DFT results

## Zr2VCo2Cu (space group C2/m)
WC results
remark: doubtful: it includes the strain energy of another functional's geometry
mixing enthalpy with respect to R3̄m Zr₂VCo₃ and R3̄m Zr₂VCu₃: 20.04 meV/atom